DFT results

When gaseous SnH(NH2)2 (name: diamidohydridotin) is calculated with ωB97M-V//ωB97X-D3(BJ), the proportion of Sn 5p character in the vertically ionised molecular orbital is 38 %, the proportion of N 2p character in the vertically ionised molecular orbital is 31 %, the proportion of Sn 5s character in the vertically ionised molecular orbital is 19 %, the proportion of H 1s character in the vertically ionised molecular orbital is 9 % and the root-mean-square radius of the orbital emptied on vertical ionisation is 1.9 Å.